{"compound": "tetragonal KBSiS4", "space_group": "No. 82", "method": "DFT-r2SCAN", "density [g/cm³]": 2.193, "mean distance to the nearest neighbour [Å]": 2.131, "lattice constant a [Å]": 6.244, "lattice constant c [Å]": 8.010, "mean distance from the K site to its 4 nearest neighbours [Å]": 2.941}
{"compound": "cubic Co2FePb", "space_group": "No. 225", "method": "DFT-r2SCAN", "density [g/cm³]": 11.28, "mean distance to the nearest neighbour [Å]": 2.631, "lattice constant a [Å]": 6.075, "mean distance from the Pb site to its 8 nearest neighbours [Å]": 2.631}
{"compound": "cubic Si4C3Ge", "space_group": "No. 215", "system": "+0.5% biaxial strain in the (001) plane", "method": "DFT-r2SCAN", "density [g/cm³]": 3.603, "mean distance to the nearest neighbour [Å]": 1.998, "shortest distance from C to its first shell of neighbours [Å]": 1.969, "longest distance from C to its first shell of neighbours [Å]": 1.971, "strain normal to the (001) plane [%]": -0.344}
{"compound": "monoclinic Mg4CdZnSe6", "space_group": "No. 10", "method": "DFT-PBEsol", "density [g/cm³]": 5.101, "mean distance to the nearest neighbour [Å]": 2.706, "lattice constant a [Å]": 6.693, "lattice constant b [Å]": 3.861, "lattice constant c [Å]": 9.434, "β of the conventional cell [°]": 90.10}
{"compound": "orthorhombic BaPb2S3", "space_group": "No. 71", "method": "DFT-r2SCAN", "density [g/cm³]": 6.231, "mean distance to the nearest neighbour [Å]": 3.005, "lattice constant a [Å]": 4.323, "lattice constant b [Å]": 6.138, "lattice constant c [Å]": 13.02, "mean distance from the Ba site to its 6 nearest neighbours [Å]": 3.123}
{"compound": "BaPdAlIn", "space_group": "R3m", "method": "DFT-r2SCAN", "density [g/cm³]": 5.877, "mean distance to the nearest neighbour [Å]": 2.902, "lattice constant a [Å]": 4.537, "lattice constant c [Å]": 18.34, "mean distance from the Al site to its 6 nearest neighbours [Å]": 2.731}
{"compound": "hexagonal Ta3Ru2In3", "space_group": "No. 189", "method": "DFT-r2SCAN", "density [g/cm³]": 12.47, "mean distance to the nearest neighbour [Å]": 2.779, "lattice constant a [Å]": 7.415, "lattice constant c [Å]": 3.048, "mean distance from the Ta site to its 12 nearest neighbours [Å]": 2.933}
{"compound": "trigonal RbZnLuBr6", "space_group": "No. 149", "method": "DFT-r2SCAN", "density [g/cm³]": 4.154, "mean distance to the nearest neighbour [Å]": 2.739, "lattice constant a [Å]": 6.948, "lattice constant c [Å]": 7.700, "mean distance from the Lu site to its 6 nearest neighbours [Å]": 2.745}
{"compound": "rhombohedral ordered In0.375Ga0.625As", "space_group": "No. 160", "method": "DFT-r2SCAN", "density [g/cm³]": 5.391, "mean distance to the nearest neighbour [Å]": 2.485, "lattice constant a [Å]": 4.124, "lattice constant c [Å]": 81.11, "mean distance from the As site to its 4 nearest neighbours [Å]": 2.530}
{"compound": "trigonal Au2SnInSb", "space_group": "No. 156", "method": "DFT-r2SCAN", "density [g/cm³]": 10.17, "mean distance to the nearest neighbour [Å]": 2.810, "lattice constant a [Å]": 4.468, "lattice constant c [Å]": 7.074, "mean distance from the Sn site to its 7 nearest neighbours [Å]": 3.009}
{"compound": "VNb5N6", "space_group": "R32", "method": "DFT-r2SCAN", "density [g/cm³]": 7.897, "mean distance to the nearest neighbour [Å]": 2.187, "lattice constant a [Å]": 5.062, "lattice constant c [Å]": 17.04, "mean distance from the V site to its 6 nearest neighbours [Å]": 2.176}
{"compound": "triclinic ordered AlTeBr0.25Cl0.25I0.5", "space_group": "No. 1", "method": "rVV10", "density [g/cm³]": 3.892, "mean distance to the nearest neighbour [Å]": 2.477, "lattice constant a [Å]": 7.665, "lattice constant b [Å]": 7.667, "lattice constant c [Å]": 8.183, "mean distance from Cl to its nearest neighbour [Å]": 2.136}